Br₂EuH₆N₂ (space group C2/m) by r2SCAN+rVV10 → energy above the convex hull 0.0 meV/atom, cohesive energy per atom 3.56 eV per atom, crystal density 3.16 g/cm^3